Calculated properties

We ran PBEsol on r²SCAN geometries on Al_Mo at the (112) CTB in Mo [Im-3m] (remark: not checked against measurements) and found that its E_seg at the site nearest the fault plane, negative for binding is 0.054 eV and its E_seg at the most stable site near the fault, negative for binding is -0.002 eV.
When the aqueous cleavage of the Si-O bond of Si(OH)2F-OSi(OH)3 (a cluster model of SiO2) by F⁻ with NH4⁺ (3 further explicit waters, etchant at 1 mol/L, its parts already together, associative path) is calculated with r²SCAN-D4/SMD//B3LYP-D4 (remark: this method missed its lab check), the Gibbs free energy of association of the separated reactants into the reactant complex at 25 °C is -18.2 kJ mol⁻¹, the ΔG‡(TS1) vs. separated reactants (Si–F formation, 25 °C) is 11.2 kJ mol⁻¹, the ΔG(separated reactants → intermediate adduct) at 25 °C is -10.5 kJ mol⁻¹, the free energy of the second transition state (Si–O bond breaking) relative to the isolated reactants at 25 °C is 39.6 kJ mol⁻¹ and the ΔG of the product complex vs. separated reactants (25 °C) is 1.7 kJ mol⁻¹.
When Si–N bond cleavage by aqueous HF2⁻ in the silicon nitride cluster model Si(NH2)2(OH)-NHSiH3 (3 additional explicit H₂O, etchant at 1 mol L⁻¹, associative reaction path) is calculated with r²SCAN-D4/SMD//B3LYP-D4 (remark: this method missed its lab check; the change with temperature is unreliable; probably overstates the barrier, as another protonated group would leave first; ωB97M-V's Si-N barriers are far below those from measured etch rates), the log10 k (Eyring, per bond, k in s⁻¹, 80 °C, 1 M etchant) is 1.9.
When a coherent epitaxial Au film on Rh(111) (1 ML coverage) is calculated with r²SCAN+rVV10 (remark: the slab's magnetism may be an artefact), the workfunction is 5.29 eV, the nearest-neighbor distance from the first layer to substrate Rh is 2.90 Å, the Bader partial charge per atom in the first layer is -0.07 e, the absolute value of the Hirshfeld-projected spin moment per atom, top layer is 0.00 μ_B and the d-band center of the topmost atomic layer (E_F = 0) is -4.10 eV.